Computed values

r2SCAN predicts that zircon-type LuVO4 has a volumetric mass density of 6.29 g/cm^3, a ΔE vs. competing phases of -196 meV atom⁻¹ and a crystal binding energy relative to isolated atoms of 6.64 eV per atom. When it is measured, the density is 6.23 g/cm³ (zircon type).
HSE06 predicts that GaAlGe2Si4Te2 (space group P3m1) has a min[E_CB2(k) − E_CB1(k)] for k near the CBM (HSE06, up to 5 eV) of 0.04 eV.